Crystal	Space group	System	Method	Remark	Result
ZnCuBa₂O₄	P4/mmm	substitutional Al impurity at the Cu site, 1 in 4	MACE-MPA-0 (machine-learned potential)	-	energy of substitution -4.43 eV
BaSeS	Cmcm	-	PET-OMat-S+D3(BJ) (machine-learned potential)	-	average volume per atom 29.6 Å³ per atom
MgCd2Se3	P-3m1	(10-10) surface, 10.3 Å film	MS0	doubtful: this method may have relaxed the cell to another structure than the given one	calculated energy band gap 1.09 eV
Ge6TeSe5	Cm	-	GGA-PBEsol	-	Se–neighbour distance averaged over the 6 closest atoms 2.819 Å
Al₃CuCo₃Ru	P4mm	substitutional Zn impurity at the Al site (next to 8 Al, 4 Co, 1 Cu and 1 Ru), 1 in 12	PBEsol+DMFT	-	highest long-lived on-site d-electron moment in the paramagnetic (PM) phase 1.252 μB; instantaneous d-shell moment (maximum over sites) 1.725 μB
hexagonal Laves phase V₂Zr	-	(10-10) surface, 4.5 Å film	GGA-PBEsol	-	surface energy σ 2.15 J m-2
CsNa2TaSe2S2	Fmm2	-	HSE	-	average volume per atom 31.5 Å³ per atom
MgCo6SbAs3	P-6m2	neutral Sb-on-Co antisite (4-fold site), 33-atom cell, from the pure elements	MACE-MPA-0 (machine-learned potential)	-	energy of formation 3.02 eV
Heusler SnCo₂Sc	-	substitutional Hf impurity at the Sc site, 1 in 8	GGA-PBEsol	-	length of lattice vector a 6.125 Å; avg. dopant–NN distance (8 neighbors) 2.629 Å; lattice volume change on a per-atom basis 0.330 %
FeBa₃N₃	P6₃/m	substitutional B impurity at the N site, 1 in 12	r²SCAN	-	D(E) averaged from about 0.4 eV below to about 0.4 eV above E_F 0.239 states/eV per atom; DOS spin polarization near E_F -24.24 %; M_tot per cell 1.895 μB; largest on-site spin moment 1.677 μB
Pt₄Rh₅Fe	P4/mmm	substitutional Ni impurity at the Pt site (site 2 of 2), 25% Ni	AM05	not the ground state	D(E) averaged from about 0.4 eV below to about 0.4 eV above E_F 1.498 states/eV per atom; DOS spin polarization near E_F 3.65 %; M_tot per cell 2.353 μB; largest on-site spin moment 2.418 μB
SnRuBa₂O₆	Fm-3m	-	BLYP	-	D(E) averaged from about 0.4 eV below to about 0.4 eV above E_F 0.383 states/eV per atom; DOS spin polarization near E_F -74.70 %; largest on-site spin moment 1.358 μB
Ga₄YLa₃	P4/mmm	neutral Ga antisite on the La site (8-fold site), 32-atom cell, from the pure elements	PET-OMat-S (machine-learned potential)	-	energy of formation 0.93 eV
AuNa₃O₂	P4₂/mnm	(100) surface, 4.8 Å film	HSE	-	mean nearest-neighbour distance 2.121 Å; distance between the top and bottom atomic planes of the slab 4.828 Å; closest atom–atom distance 1.973 Å
Tl4InBr5	I4/m	-	PET-MAD-S 1.6 (machine-learned potential)	-	Voigt–Reuss–Hill shear modulus 4.88 GPa; Hill Young's modulus E_H 13.49 GPa; elastic stiffness c11 36.40 GPa; elastic stiffness c12 13.19 GPa; elastic stiffness c13 7.41 GPa; elastic stiffness c33 42.61 GPa
Pt2PdTe6	P-31m	(11-20) surface, 10.5 Å film	r2SCAN+SOC	doubtful: it includes the strain energy of another functional's geometry	surface energy σ 0.54 J m-2
Ni₅SiSe₂	I4/mmm	-	HSEsol	-	D(E) averaged from about 0.2 eV below to about 0.2 eV above E_F 0.378 states/eV per atom
Hg₂Cd₄Se₃Te₃	P3m1	neutral Te self-interstitial, 36-atom cell, from the pure elements	HSE	doubtful: it includes the strain energy of another functional's geometry	energy of formation 1.93 eV
alpha-V2O5	Pmmn	(100) surface, 5.3 Å film	r²SCAN	-	ionization potential 8.66 eV
Hg₃CdSe₂S₂	Cmm2	-	AM05	doubtful: it includes the strain energy of another functional's geometry	formation energy referenced to the P-43m phases of CdHg₃Se₄ and CdHg₃S₄ 5.401 meV atom⁻¹
Pd₂Pt₃Ba₈	C2/m	(110) surface, 7.6 Å film	PET-OMAD-S (machine-learned potential)	-	surface energy σ 0.33 J m-2
MnCo4Ni4	I4/mmm	-	HSE	-	calculated energy band gap 0.00 eV
ZnGdPO	R-3m	-	EV93	-	largest on-site spin moment 6.744 μB
cubic BAs	-	substitutional Sb impurity at the B site, 1 in 27	GGA-PBEsol	-	energy of substitution 5.11 eV